- a free-standing (001) film of 6 cation layers cut from polar orthorhombic (Pca21) Hf0.5Zr0.5O2, polar axis c, Hf and Zr in alternate planes, with 1 × (O replaced by NH) on each face per 26 Å² cell, faces named by its polarization as cut: r2SCAN+rVV10 (remark: not checked against measurements; the film left that phase as it relaxed, and what it became depends on the search) avg. NH–cation bond length (CN 2, positive polar face) 2.15 Å, average QTAIM charge of NH with 2 cation neighbors at the surface with positive polarization charge -1.20 e, avg. O bond length (O CN = 2, positive polar face) 2.01 Å, mean Bader partial charge on oxygen atoms bridging 2 cations at the face toward which the polarization points -1.26 e, avg. O bond length (O CN = 3, positive polar face) 2.05 Å, mean Bader partial charge on oxygen atoms bridging 3 cations at the face toward which the polarization points -1.28 e
- vacuum-separated ZrO2 (010) slab containing 6 cation planes and constructed from the non-centrosymmetric orthorhombic structure (space group Pca2_1), polar axis c, with 1 × (O replaced by NH) on each face per 27 Å² cell: r2SCAN+rVV10 (remark: not checked against measurements) average bond length of surface NH bridging 2 metal atoms 2.16 Å, average Bader charge per surface NH group with 2 cation neighbors -1.17 e, mean surface M–(μ_2-O) bond distance 2.04 Å, average Bader charge of 2-fold coordinated surface O -1.28 e, mean surface M–(μ_3-O) bond distance 2.12 Å, average Bader charge of 3-fold coordinated surface O -1.34 e
- free-standing rutile (P42/mnm) SnO2(101) slab with 6 cation layers, with 1 × (O replaced by NH) on each face per 27 Å² cell: r2SCAN+rVV10 (remark: not checked against measurements) average bond length of surface NH bridging 2 metal atoms 2.09 Å, average Bader charge per surface NH group with 2 cation neighbors -0.95 e, mean surface M–(μ_2-O) bond distance 2.00 Å, average Bader charge of 2-fold coordinated surface O -1.23 e, mean surface M–(μ_3-O) bond distance 2.12 Å, average Bader charge of 3-fold coordinated surface O -1.27 e
- vacuum-separated HfO2 (010) slab containing 6 cation planes and constructed from the non-centrosymmetric orthorhombic structure (space group Pca2_1), polar axis c, with 1 × (O replaced by NH) on each face per 26 Å² cell: r2SCAN+rVV10 (remark: not checked against measurements) average bond length of surface NH bridging 2 metal atoms 2.14 Å, average Bader charge per surface NH group with 2 cation neighbors -1.17 e, mean surface M–(μ_2-O) bond distance 2.03 Å, average Bader charge of 2-fold coordinated surface O -1.29 e, mean surface M–(μ_3-O) bond distance 2.09 Å, average Bader charge of 3-fold coordinated surface O -1.32 e